Simulation summary

Formula; Space group; System; Theory; Remark; Result
Ta4VMo; P4/mmm; (110) surface, 9.0 Å film; DFT-HSE06; doubtful: it includes the strain energy of another functional's geometry; γ_surf 2.7 J m-2
La2 O12 W3; C2/c, No. 15; Pb dopant on a W site (4-fold site), substituted fraction x = 1/6; DFT-PBEsol; -; "M_tot per cell 2 μB; maximum site-projected spin moment 0.463 μB"
beta-MgMoO4; C2/m; Ag substituting for Mo (site 1 of 2), 1 in 4; DFT-r2SCAN; -; "M_tot per cell 3 μB; maximum site-projected spin moment 0.802 μB"
La1 Ru1 Sn1; -; (001) film, approximately 10 Å thick, indexed in the unit cell of the ordered structure; DFT-PBEsol; -; work function Φ 2.9 eV